Computed values

At the DFT (r2SCAN) level, the (01-12) surface of InSn2ON3 (R-3m) (remark: may be polar) shows a γ_surf of 1.65 J/m2. According to DFT (r2SCAN), the (103) surface plane of Zr3Re3OsBe2 (P4_322, No. 95) has a γ_surf of 2.72 J/m2. According to DFT (r2SCAN), the (112) surface plane of NaCuTa2O6 (P4_2/nmc, No. 137) (remark: perhaps lowered by a distortion) has a γ_surf of 1.41 J/m2. At the DFT (r2SCAN) level, the (150) surface plane of Zr3P (I-4, No. 82) shows a γ_surf of 1.86 J/m2. At the DFT (r2SCAN) level, the (110) surface plane of PbGe15O32 (Cmmm, No. 65) shows a γ_surf of 1.01 J/m2. At the DFT (r2SCAN) level, the (221) surface plane of ErTaIr6 (P4/mmm, No. 123) shows a γ_surf of 2.50 J/m2. At the DFT (r2SCAN) level, the (10-10) surface plane of Hf6CoGeSb (P-6, No. 174) (spin polarization neglected) shows a γ_surf of 1.78 J/m2. According to DFT (r2SCAN), the (021) surface plane of Lu2Nb4Ga3C3 (Cmcm, No. 63) has a γ_surf of 2.01 J/m2. According to DFT (r2SCAN), the (0001) surface plane of CsRb2LuNb2O8 (P-3m1, No. 164) has a γ_surf of 0.37 J/m2. According to DFT (r2SCAN), the (001) surface of PbHg3CdZn4Sn3O16 (P2) (remark: perhaps lowered by a distortion) has a γ_surf of 0.79 J/m2. At the DFT (r2SCAN) level, the (010) surface plane of ZnInNS (Pca2_1, No. 29) shows a γ_surf of 0.52 J/m2. According to DFT (r2SCAN), the (10-10) surface plane of SrCuAlSi2S7 (P3_1, No. 144) (remark: may be polar) has a γ_surf of 0.48 J/m2. According to DFT (PBEsol), the (201) surface plane of Ti6IrGa (Pm-3, No. 200) has a γ_surf of 2.25 J/m2. According to DFT (r2SCAN), the (110) surface plane of HoNi4Al (Cmmm, No. 65) (spin polarization neglected) has a γ_surf of 1.94 J/m2. According to DFT (r2SCAN), the (100) surface plane of PbHg4Zn4Sn3O16 (P2, No. 3) has a γ_surf of 1.05 J/m2. At the DFT (r2SCAN) level, the (103) surface plane of ZnIn2SnP4 (I-42m, No. 121) shows a γ_surf of 0.85 J/m2. At the DFT (r2SCAN) level, the (100) surface plane of ThNi4Al (Cmmm, No. 65) (spin polarization neglected) shows a γ_surf of 1.91 J/m2. According to DFT (r2SCAN), the (001) surface plane of NbW9 (P4/mmm, No. 123) has a γ_surf of 3.79 J/m2. According to DFT (r2SCAN), the (21-31) surface plane of Zr2Te (P-62m, No. 189) has a γ_surf of 1.02 J/m2. According to DFT (r2SCAN), the (110) surface plane of Zr6Hg2O (Fm-3m, No. 225) has a γ_surf of 1.69 J/m2. According to DFT (r2SCAN), the (10-11) surface plane of CuBeAlSi2S7 (P6_1, No. 169) (remark: may be polar) has a γ_surf of 0.46 J/m2. At the DFT (r2SCAN) level, the (10-11) surface plane of MgZr3N (P3m1, No. 156) shows a γ_surf of 1.42 J/m2. According to DFT (r2SCAN), the (11-20) surface of BaCuAlSi2S7 (P31) (remark: may be polar) has a γ_surf of 0.47 J/m2. According to DFT (r2SCAN), the (100) surface plane of Na7CuTa4Sb4O24 (P-4, No. 81) (remark: may be polar) has a γ_surf of 1.26 J/m2.